DFT results

Formula & Case & Method & Remark & Result \\
\hline
wurtzite-structure Al$_{0.67}$Sc$_{0.33}$N containing 8.33 at.% magnesium and 8.33 at.% silicon relative to total cations & cell relaxed to zero stress, single Al$_{24}$Sc$_{16}$Si$_4$Mg$_4$N$_{48}$ SQS, lowest-energy polarization inversion path found with no imposed uniformity, 48 f.u. & PBEsol & not checked against measurements & ΔE$_{sw}$ (switching barrier) 57.2 meV per formula unit \\
wurtzite AlN with Mg on 16.7% of the cation sites and Hf on 16.7% of the cation sites & (0001) film at +1% biaxial strain, one quasi-random Al32Mg8Hf8N48 cell, uniform polarization reversal through the layered hexagonal structure & r²SCAN+rVV10 & not checked against measurements & ΔE$_{sw}$ (switching barrier) 191.8 meV per formula unit; energy difference between the reversed and initial states at fixed dopant positions -6.1 meV per formula unit; half the switched polarization along c 109.9 μC cm⁻² \\
wurtzite-structure AlN containing 16.7 at.% magnesium and 16.7 at.% titanium relative to total cations & (0001) film, +1% biaxial strain, one Al$_{32}$Mg$_8$Ti$_8$N$_{48}$ SQS, lowest-barrier unconstrained switching path found, 48 f.u. & LDA & not checked against measurements & ΔE$_{sw}$ (switching barrier) 64.3 meV per formula unit \\
polar o-ZrO$_2$ co-doped on the cation sublattice with Sc (6.25%) and W (3.12%) & zero external stress, one special quasi-random Zr$_{29}$Sc$_2$WO$_{64}$ cell, domain-wall-free switching with interchange of the spacer and polar layers & PBEsol & not checked against measurements; another path to the same state is lower & ΔE$_{sw}$ (switching barrier) 90.4 meV per formula unit \\
polar o-HfO$_2$ co-doped on the cation sublattice with Sc (6.25%) and V (6.25%) & stress-free, single Hf$_{28}$Sc$_2$V$_2$O$_{64}$ special quasirandom structure, collective polarization reversal through the Pbcm intermediate with oxygen crossing the cation planes & r²SCAN+rVV10 & not checked against measurements & ΔE$_{sw}$ (switching barrier) 133.2 meV per formula unit; energy difference between the reversed and initial states at fixed dopant positions 2.3 meV per formula unit; half the switched polarization along c 78.2 μC cm⁻² \\
wurtzite-structure ZnO containing 4.17 at.% lithium and 4.17 at.% aluminum relative to total cations & stress-free, single Zn$_{44}$Li$_2$Al$_2$O$_{48}$ special quasirandom structure, collective polarization reversal through the hexagonal-BN-like intermediate & HSE06 on r²SCAN+rVV10 geometries & not checked against measurements & ΔE$_{sw}$ (switching barrier) 118.7 meV per formula unit \\
polar o-Hf$_{0.25}$Zr$_{0.75}$O$_2$ with 6.25% of the cations replaced by Mg and 3.12% of the O sites left vacant as compensation & stress-free, single Zr$_{23}$Hf$_7$Mg$_2$O$_{62}$ special quasirandom structure, collective polarization reversal through the Pbcm intermediate with oxygen crossing the cation planes & r²SCAN+rVV10 & not checked against measurements & ΔE$_{sw}$ (switching barrier) 147.7 meV per formula unit; energy difference between the reversed and initial states at fixed dopant positions 16.0 meV per formula unit; half the switched polarization along c 69.3 μC cm⁻² \\
polar orthorhombic (Pca21) HfO2 with Sn on 6.25% of the cation sites & (111) film at 0% biaxial strain, one quasi-random Hf30Sn2O64 cell, uniform polarization reversal with oxygen crossing the cation planes, through Pbcm & LDA & not checked against measurements & ΔE$_{sw}$ (switching barrier) 169.1 meV per formula unit; energy difference between the reversed and initial states at fixed dopant positions 0.2 meV per formula unit; half the switched polarization along c 68.6 μC cm⁻² \\
polar o-Hf$_{0.5}$Zr$_{0.5}$O$_2$ with 12.5% of the cations replaced by Gd and 3.12% of the O sites left vacant as compensation & biaxially strained (0%) (111) film, single Hf$_{14}$Zr$_{14}$Gd$_4$O$_{62}$ SQS, coherent polarization reversal, O-crossing path through Pbcm (cation planes traversed) & HSE06 on r²SCAN+rVV10 geometries & not checked against measurements & ΔE$_{sw}$ (switching barrier) 192.1 meV per formula unit \\
polar o-Hf$_{0.75}$Zr$_{0.25}$O$_2$ with 6.25% of the cations replaced by Ca and 3.12% of the O sites left vacant as compensation & cell relaxed to zero stress, single Hf$_{23}$Zr$_7$Ca$_2$O$_{62}$ SQS, lowest-energy polarization inversion path found with no imposed uniformity, 32 f.u. & LDA & not checked against measurements & ΔE$_{sw}$ (switching barrier) 26.6 meV per formula unit \\
wurtzite-structure AlN containing 8.33 at.% beryllium and 8.33 at.% tin relative to total cations & cell relaxed to zero stress, single Al$_{40}$Be$_4$Sn$_4$N$_{48}$ SQS, lowest-energy polarization inversion path found with no imposed uniformity, 48 f.u. & r²SCAN+rVV10 & not checked against measurements & ΔE$_{sw}$ (switching barrier) 85.2 meV per formula unit \\
wurtzite-structure GaN containing 25 at.% strontium and 25 at.% hafnium relative to total cations & stress-free, single Ga$_{24}$Sr$_{12}$Hf$_{12}$N$_{48}$ special quasirandom structure, collective polarization reversal through the hexagonal-BN-like intermediate & PBEsol & not checked against measurements & ΔE$_{sw}$ (switching barrier) 173.5 meV per formula unit; energy difference between the reversed and initial states at fixed dopant positions -6.5 meV per formula unit; half the switched polarization along c 100.2 μC cm⁻² \\
polar o-HfO$_2$ with 6.25% of the cations replaced by Gd and 1.56% of the O sites left vacant as compensation & (001) film, -3% biaxial strain, Hf$_{30}$Gd$_2$O$_{63}$ SQS cell, homogeneous polarization switching via the tetragonal phase & r²SCAN+rVV10 & not checked against measurements & ΔE$_{sw}$ (switching barrier) 74.5 meV per formula unit; energy difference between the reversed and initial states at fixed dopant positions 30.3 meV per formula unit; half the switched polarization along c 57.2 μC cm⁻² \\
w-GaN:In with In at 8.33% of cation sites & (0001) film, -1% biaxial strain, one Ga$_{44}$In$_4$N$_{48}$ SQS, lowest-barrier unconstrained switching path found, 48 f.u. & r²SCAN+rVV10 & not checked against measurements & ΔE$_{sw}$ (switching barrier) 124.9 meV per formula unit \\
polar o-Hf$_{0.25}$Zr$_{0.75}$O$_2$ with 6.25% of the cations replaced by Ca and 3.12% of the O sites left vacant as compensation & cell relaxed to zero stress, single Zr$_{23}$Hf$_7$Ca$_2$O$_{62}$ SQS, lowest-energy polarization inversion path found with no imposed uniformity, 32 f.u. & PBEsol & not checked against measurements & ΔE$_{sw}$ (switching barrier) 28.0 meV per formula unit \\
cation-substituted wurtzite AlN with 12.5 Mg and 12.5 Zr atoms per 100 cation sites and the dopants filling neighboring c-plane layers one at a time & mechanically free, Al$_{36}$Mg$_6$Zr$_6$N$_{48}$ cell, homogeneous polarity inversion along the layered hexagonal pathway & PBEsol & not checked against measurements & ΔE$_{sw}$ (switching barrier) 145.0 meV per formula unit; energy difference between the reversed and initial states at fixed dopant positions 0.0 meV per formula unit; half the switched polarization along c 125.6 μC cm⁻² \\
HfO$_2$ (Pca2₁) doped with Ti at 12.5% of the cation sublattice & (111) film, +2% biaxial strain, one Hf$_{28}$Ti$_4$O$_{64}$ SQS, lowest-barrier unconstrained switching path found, 32 f.u. & PBEsol & not checked against measurements; the saddle is unconfirmed & ΔE$_{sw}$ (switching barrier) 24.8 meV per formula unit \\
polar o-HfO$_2$ with 12.5% of the cations replaced by Sc and 3.12% of the O sites left vacant as compensation & biaxially strained (-2%) (001) film, single Hf$_{28}$Sc$_4$O$_{62}$ SQS, coherent polarization reversal, O-crossing path through Pbcm (cation planes traversed) & HSE06 on r²SCAN+rVV10 geometries & not checked against measurements; includes an atom's hop to another site & ΔE$_{sw}$ (switching barrier) 168.6 meV per formula unit \\
polar o-HfO$_2$ with 6.25% of the cations replaced by Nd and 1.56% of the O sites left vacant as compensation & biaxially strained (-2%) (001) film, single Hf$_{30}$Nd$_2$O$_{63}$ SQS, coherent polarization reversal, O-crossing path through Pbcm (cation planes traversed) & HSE06 on r²SCAN+rVV10 geometries & not checked against measurements & ΔE$_{sw}$ (switching barrier) 161.3 meV per formula unit \\
polar orthorhombic (Pca21) Hf0.5Zr0.5O2 with Si on 6.25% of the cation sites and uncompensated vacancies on 1.56% of the O sites & stress-free, one quasi-random Hf15Zr15Si2O63 cell, uniform polarization reversal through the tetragonal structure & r²SCAN+rVV10 & not checked against measurements; the tetragonal structure is distorted & ΔE$_{sw}$ (switching barrier) 45.0 meV per formula unit; energy difference between the reversed and initial states at fixed dopant positions 33.5 meV per formula unit; half the switched polarization along c 43.2 μC cm⁻² \\
w-ZnS:Mg with Mg at 4.17% of cation sites & cell relaxed to zero stress, single Zn$_{46}$Mg$_2$S$_{48}$ SQS, lowest-energy polarization inversion path found with no imposed uniformity, 48 f.u. & r2SCAN & not checked against measurements & ΔE$_{sw}$ (switching barrier) 77.3 meV per formula unit \\
polar orthorhombic (Pca21) HfO2 with Sr on 6.25% of the cation sites and compensating vacancies on 3.12% of the O sites & (111) film at 0% biaxial strain, one quasi-random Hf30Sr2O62 cell, uniform polarization reversal through the tetragonal structure & HSE06 on r²SCAN+rVV10 geometries & not checked against measurements; the tetragonal structure is distorted & ΔE$_{sw}$ (switching barrier) 67.7 meV per formula unit \\
polar orthorhombic (Pca21) Hf0.5Zr0.5O2 with uncompensated vacancies on 3.12% of the O sites & (111) film at +2% biaxial strain, one quasi-random Hf16Zr16O62 cell, uniform polarization reversal with oxygen crossing the cation planes, through Pbcm & PBEsol & not checked against measurements & ΔE$_{sw}$ (switching barrier) 150.2 meV per formula unit; energy difference between the reversed and initial states at fixed dopant positions -2.3 meV per formula unit; half the switched polarization along c 68.4 μC cm⁻² \\
ZrO$_2$ (Pca2₁) doped with Ce at 12.5% of the cation sublattice & (001) film, +2% biaxial strain, one Zr$_{28}$Ce$_4$O$_{64}$ SQS, lowest-barrier unconstrained switching path found, 32 f.u. & HSE06 on r²SCAN+rVV10 geometries & not checked against measurements; the path passes a structure below both polar states & ΔE$_{sw}$ (switching barrier) 3.6 meV per formula unit \\
wurtzite GaN with Zn on 16.7% of the cation sites and Zr on 16.7% of the cation sites & (0001) film at +2% biaxial strain, one quasi-random Ga32Zn8Zr8N48 cell, uniform polarization reversal through the layered hexagonal structure & r2SCAN & not checked against measurements & ΔE$_{sw}$ (switching barrier) 281.8 meV per formula unit; energy difference between the reversed and initial states at fixed dopant positions -3.1 meV per formula unit; half the switched polarization along c 111.8 μC cm⁻² \\
wurtzite AlN with Mg on 8.33% of the cation sites and Ti on 8.33% of the cation sites & (0001) film at +3% biaxial strain, one quasi-random Al40Mg4Ti4N48 cell, lowest unconstrained path found for polarization reversal in 48 formula units & HSE06 on r²SCAN+rVV10 geometries & not checked against measurements & ΔE$_{sw}$ (switching barrier) 64.7 meV per formula unit \\
wurtzite ZnO with Al on 12.5% of the cation sites and compensating vacancies on 6.25% of the cation sites & stress-free, one quasi-random Zn39Al6O48 cell, uniform polarization reversal through the layered hexagonal structure & PBEsol & not checked against measurements & ΔE$_{sw}$ (switching barrier) 68.0 meV per formula unit; energy difference between the reversed and initial states at fixed dopant positions -3.7 meV per formula unit \\
polar orthorhombic (Pca21) ZrO2 with Ca on 3.12% of the cation sites and W on 3.12% of the cation sites & stress-free, one quasi-random Zr30CaWO64 cell, uniform polarization reversal with the polar and spacer layers swapping roles & PBEsol & not checked against measurements & ΔE$_{sw}$ (switching barrier) 33.8 meV per formula unit; energy difference between the reversed and initial states at fixed dopant positions 0.0 meV per formula unit; half the switched polarization along c 53.5 μC cm⁻² \\
wurtzite-structure GaN containing 8.33 at.% lithium and 16.7 at.% silicon relative to total cations & cell relaxed to zero stress, single Ga$_{36}$Si$_8$Li$_4$N$_{48}$ SQS, lowest-energy polarization inversion path found with no imposed uniformity, 48 f.u. & HSE06 on r²SCAN+rVV10 geometries & not checked against measurements & ΔE$_{sw}$ (switching barrier) 116.0 meV per formula unit \\
polar o-ZrO$_2$ co-doped on the cation sublattice with Sr (6.25%) and Nb (12.5%) & stress-free, single Zr$_{26}$Nb$_4$Sr$_2$O$_{64}$ special quasirandom structure, collective polarization reversal through the Pbcm intermediate with oxygen crossing the cation planes & HSE06 on r²SCAN+rVV10 geometries & not checked against measurements & ΔE$_{sw}$ (switching barrier) 143.0 meV per formula unit \\
polar o-Hf$_{0.5}$Zr$_{0.5}$O$_2$ with 3.12% of the cations replaced by Zn and 1.56% of the O sites left vacant as compensation & biaxially strained (0%) (111) film, single Zr$_{16}$Hf$_{15}$ZnO$_{63}$ SQS, coherent polarization reversal, O-crossing path through Pbcm (cation planes traversed) & r2SCAN & not checked against measurements & ΔE$_{sw}$ (switching barrier) 155.2 meV per formula unit; energy difference between the reversed and initial states at fixed dopant positions 0.9 meV per formula unit; half the switched polarization along c 67.9 μC cm⁻² \\
polar orthorhombic (Pca21) ZrO2 with Er on 6.25% of the cation sites and compensating vacancies on 1.56% of the O sites & (001) film at 0% biaxial strain, one quasi-random Zr30Er2O63 cell, uniform polarization reversal through the tetragonal structure & LDA & not checked against measurements & ΔE$_{sw}$ (switching barrier) 27.7 meV per formula unit; energy difference between the reversed and initial states at fixed dopant positions 11.3 meV per formula unit; half the switched polarization along c 50.7 μC cm⁻² \\